First-principles data

RbBa2Bi5 in Cmc21; r²SCAN+rVV10; formation energy: -0.7 eV/atom
GdMn2Ge2 in I4/mmm, No. 139; DFT (r2SCAN); formation energy: -0.6 eV/atom